DFT results

* amorphous SiCN:H dielectric whose H atomic fraction is 39% (represented by Si$_{36}$N$_{22}$C$_{28}$H$_{54}$), reaction Si-C + HF → Si-F + H-C of one molecule with one Si-C bond, local environment of one typical 1.91 Å bond: 1 N and 3 C around the attacked Si, 4 Si around the leaving C, whose remaining bonds make 99°, 102° and 108° with that bond: r2SCAN+rVV10 (remark: the glass is a bond-switching model) zero-point energy correction to the pre-reaction complex energy (relative to the free gas and the empty glass) 0.06 eV, zero-point correction to E$_{TS}$, with the free gas and the empty glass as reference -0.05 eV, ZPE correction to the reaction energy (from the gas-phase molecule and pristine glass) 0.11 eV
* glassy Zn$_{2}$SiO$_{4}$, reaction Si-O + HF → Si-F + H-O of one molecule with one Si-O bond, scission of one typical 1.65 Å bond, first shell of attacked Si: 4 O, of departing O: 1 Si + 2 Zn, O-centered angles involving this bond 117° and 134°: r2SCAN+rVV10 (remark: a learned potential made the glass) zero-point energy correction to the pre-reaction complex energy (relative to the free gas and the empty glass) 0.05 eV